hexagonal La$_{2}$O$_{3}$ (space group #164), zirconium-on-lanthanum substitution, charge 0, spin 1/2, about Cs symmetry, nucleus: La with 7 O at 2.36 to 2.69 Å, 4.02 Å from the atom with the most spin, mean of 2 alike by HSE06 (remark: hardly checked against measurements for such a metal; this charge is never the stable one; the isotropic part lacks core polarization) => isotropic HFCC for lanthanum-139 12.9 MHz, anisotropic ¹³⁹La hyperfine coupling constant b (A∥ = a + 2b) 0.62 MHz